α-cristobalite SiO2(101) with 4.9 single silanols per nm², reaction O-Sb(OEt)2* + H2O + H2O → O-Sb(OH)(OEt)* + EtOH + H2O (co-reactant's ligand exchange; following O-H* + Sb(OEt)3 → O-Sb(OEt)2* + EtOH; the grafted Sb is bonded to one O of the surface), 1.63 nm² cell / transition-state theory on ωB97M-V//r2SCAN+rVV10 (remark: r2SCAN+rVV10 missed its lab check on barriers; the products lie above the transition state) / log₁₀ of the first-order rate constant for reaction from the adsorbed state, in s⁻¹, at 100 °C 0.9 / log₁₀ of the first-order rate constant for reaction from the adsorbed state, in s⁻¹, at 200 °C 3.2 / log₁₀ of the first-order rate constant for reaction from the adsorbed state, in s⁻¹, at 300 °C 4.7 / log₁₀ of the first-order rate constant for reaction from the adsorbed state, in s⁻¹, at 400 °C 5.7